Simulation summary

LiAlW2O8 [C2/c] by NEVPT2 -> E(⁴T_2) of Cr³⁺ 2.02 eV, position of the Cr³⁺ ⁴T_1(⁴F) absorption band 3.08 eV